DFT results

* BaCaGa (P4/nmm), (101) surface, 8.6 Å film: PBEsol E_vac − EF 2.42 eV
* Rb (I4/mmm), (001) surface, 21.3 Å film: PBEsol E_vac − EF 2.14 eV; vs experimental value: Rb (phase not stated): work function = 2.16 eV (polycrystal, averaged literature data)
* LaBi3, (100) film, about 9 Å thick ({110} on the underlying tetragonal axes): LDA E_vac − EF 3.91 eV
* Rh2AgGa2 intermetallic (#127), (100) surface, 7.1-Å-thick slab: optPBE-vdW E_vac − EF 4.70 eV
* PdAl2 intermetallic, (110) film, roughly 15 Å in thickness, outermost Al sites occupied by Ga: PBEsol E_vac − EF 4.54 eV
* CoPt2 intermetallic (#63), (001) surface, 5.7-Å-thick slab: optPBE-vdW E_vac − EF 5.51 eV
* iron aluminum silicide Fe5AlSi4 (#123), (101) surface, 5.4-Å-thick slab: PBEsol E_vac − EF 4.54 eV
* YbSn3 intermetallic, (111) film, thickness: approx. 11 Å: MVS E_vac − EF 3.85 eV